Simulation summary

| Crystal | Space group | Method | Result |
|---|---|---|---|
| C13H14BrNO | P-1 | r2SCAN+rVV10 | C 2p orbital occupancy per atom 2.8; carbon 2p band centre (filled states only, valence band top at zero) -5.20 eV; H 1s orbital occupancy per atom 0.7; hydrogen 1s band centre (filled states only, valence band top at zero) -5.83 eV; O 2p orbital occupancy per atom 4.7; oxygen 2p band centre (filled states only, valence band top at zero) -3.10 eV |
| BaAgCuSe2 | Cmme | r2SCAN+rVV10 | average volume per atom 24 Å^3/atom |